Computed values

r²SCAN+rVV10 with HSE06 band edges run on P63/mmc Tb(10-10) on Pbca HfO2(010) (remark: this method failed a lab check: a barrier's change between two metals on one substrate; 4f levels left out) finished: electron barrier height = 0.85 eV, hole barrier height = 5.16 eV
r²SCAN+rVV10 with HSE06 band edges run on LaPt2(111) deposited on As2SO6(001) (remark: this method failed a lab check: a barrier's change between two metals on one substrate) finished: electron barrier height = 3.10 eV, hole barrier height = 2.62 eV
r²SCAN+rVV10 with HSE06 band edges run on ThN(111) deposited on As2S3(010) (remark: this method failed a lab check: a barrier's change between two metals on one substrate) finished: electron barrier height = 0.40 eV, hole barrier height = 2.31 eV
r²SCAN with HSE06 band edges run on α-Ga2O3(0001)/YRh5 interface (remark: this method failed its lab check) finished: electron barrier height = 0.57 eV, hole barrier height = 4.05 eV
r²SCAN+rVV10 with HSE06 band edges run on Fddd TiGe2(010) on P-3m1 ZrS2(0001) (remark: this method failed a lab check: a barrier's change between two metals on one substrate) finished: electron barrier height = 0.22 eV, hole barrier height = 1.45 eV
r²SCAN with hybrid band edges run on a-Hf0.7B0.3O1.59N0.18/GaN gate stack (remark: a learned potential made the glass; this method failed a lab check: barrier for electrons) finished: conduction-edge offset (Hf0.7B0.3O1.59N0.18 relative to GaN) = 1.985 eV
r²SCAN with HSE06 band edges run on N-terminated diamond(001)/LaS interface (remark: this method failed its lab check) finished: electron barrier height = 3.46 eV, hole barrier height = 1.84 eV
r²SCAN with HSE06 band edges run on InAlAs2(001)/ZrAg interface (remark: this method failed its lab check) finished: electron barrier height = 0.20 eV, hole barrier height = 1.16 eV
r²SCAN with HSE06 band edges run on SiGe(110)/EuSi2 interface finished: electron barrier height = 0.92 eV, hole barrier height = 0.11 eV
r²SCAN+rVV10 with HSE06 band edges run on CaTi2O4(001) deposited on MgWO4(010) (remark: this method failed a lab check: a barrier's change between two metals on one substrate) finished: electron barrier height = 0.26 eV, hole barrier height = 4.55 eV
r²SCAN with HSE06 band edges run on 3C-SiC(110)/ScRh3 interface (remark: this method failed its lab check) finished: electron barrier height = 0.61 eV, hole barrier height = 1.61 eV
r²SCAN+rVV10 with HSE06 band edges run on NbO(110) deposited on ZrSiO4(100) (remark: this method failed a lab check: a barrier's change between two metals on one substrate) finished: electron barrier height = 1.59 eV, hole barrier height = 4.90 eV
r²SCAN+rVV10 with HSE06 band edges run on TaO2(100) deposited on Lu2O3(110) (remark: this method failed a lab check: a barrier's change between two metals on one substrate) finished: electron barrier height = 1.88 eV, hole barrier height = 3.83 eV
r²SCAN with hybrid band edges run on amorphous La0.8Ti0.2O1.37N0.15 on 4H-SiC (remark: a learned potential made the glass; this method failed a lab check: barrier for electrons) finished: conduction-edge offset (La0.8Ti0.2O1.37N0.15 relative to 4H-SiC) = 0.059 eV
r²SCAN+rVV10 with HSE06 band edges run on VS2/monolayer GaTe (remark: this method failed a lab check: a barrier's change between two contacts, against spectra) finished: electron barrier height = 1.605 eV, hole barrier height = 0.517 eV
r²SCAN+rVV10 with HSE06 band edges run on CoAl(110) bonded to TiO2(001) (anatase type) finished: electron barrier height = 0.32 eV
r²SCAN+rVV10 with HSE06 band edges run on Rh(111) bonded to lithiophosphate-structured Li3PO4(010) finished: electron barrier height = 4.46 eV
r²SCAN+rVV10 with HSE06 band edges run on Fm-3m Au(100) on Pnma CaZrO3(010) (remark: this method failed a lab check: a barrier's change between two metals on one substrate) finished: electron barrier height = 2.66 eV, hole barrier height = 2.97 eV
r²SCAN+rVV10 with HSE06 band edges run on P-3m1 Ni2In3(01-11) on Pm-3m SrTiO3(110) (remark: this method failed a lab check: a barrier's change between two metals on one substrate) finished: electron barrier height = 0.15 eV, hole barrier height = 3.18 eV
r²SCAN+rVV10 with HSE06 band edges run on I4/mcm W2B(101) on C2/m In2Si2O7(010) (remark: this method failed a lab check: a barrier's change between two metals on one substrate) finished: electron barrier height = 1.09 eV, hole barrier height = 3.69 eV
r²SCAN+rVV10 with HSE06 band edges run on PrH2(111) deposited on ZrSiO4(100) (remark: this method failed a lab check: a barrier's change between two metals on one substrate; 4f levels left out) finished: electron barrier height = 0.70 eV, hole barrier height = 5.79 eV
r²SCAN with HSE06 band edges run on K on CdTe(001) (remark: this method failed a lab check: a barrier's change between two contacts on one III–V crystal; this method failed a lab check: a barrier's change between two nitrides or other such compounds on Si or Ge) finished: electron barrier height = 0.60 eV, hole barrier height = 0.64 eV
r²SCAN with HSE06 band edges run on GaN(10-10)/HfC interface (remark: this method failed its lab check) finished: electron barrier height = 0.68 eV, hole barrier height = 2.47 eV
r²SCAN with HSE06 band edges run on Ir on CdTe(001) (remark: this method failed a lab check: a barrier's change between two contacts on one III–V crystal; this method failed a lab check: a barrier's change between two nitrides or other such compounds on Si or Ge) finished: electron barrier height = 0.58 eV, hole barrier height = 0.66 eV
r²SCAN with HSE06 band edges run on Ge(001)/TiNiGa interface (remark: this method failed its lab check) finished: electron barrier height = 0.56 eV, hole barrier height = 0.09 eV
r²SCAN+rVV10 with HSE06 band edges run on V(110) deposited on LiAlGe(110) (remark: this method failed a lab check: a barrier's change between two metals on one substrate) finished: electron barrier height = 0.06 eV, hole barrier height = 0.27 eV
r²SCAN with HSE06 band edges run on 6H-SiC(000-1)/ZrGa2 interface (remark: this method failed its lab check) finished: electron barrier height = 1.35 eV, hole barrier height = 1.56 eV
r²SCAN+rVV10 with HSE06 band edges run on TiAlN2(001) [rock salt (100)] deposited on SrTiN2(001) (remark: this method failed a lab check: a barrier's change between two metals on one substrate) finished: electron barrier height = 0.13 eV, hole barrier height = 1.78 eV
r²SCAN with HSE06 band edges run on N-terminated diamond(001)/NbB interface (remark: this method failed its lab check) finished: electron barrier height = 3.53 eV, hole barrier height = 1.77 eV
r²SCAN+rVV10 with HSE06 band edges run on TmMg(110) deposited on YCuO2(10-10) (remark: this method failed a lab check: a barrier's change between two metals on one substrate; 4f levels left out) finished: electron barrier height = 1.33 eV, hole barrier height = 2.60 eV
r²SCAN with HSE06 band edges run on V3Ir on Si(110) (remark: this method failed its lab check) finished: electron barrier height = 0.64 eV, hole barrier height = 0.48 eV
r²SCAN with HSE06 band edges run on Ag3Sb on ZnO(000-1) (remark: this method failed its lab check) finished: electron barrier height = 1.02 eV, hole barrier height = 1.48 eV